Computed values

amorphous InGaZnO4 of low density (5.53 g/cm³), Zn atom (bonded to 4 O at 1.89 to 2.01 Å), defect-free, quenched sample 4 | r²SCAN (remark: such values missed their lab check; a learned potential made the glass) | quadrupole coupling C_Q of ⁶⁷Zn -19.4 MHz | field-gradient asymmetry η 0.86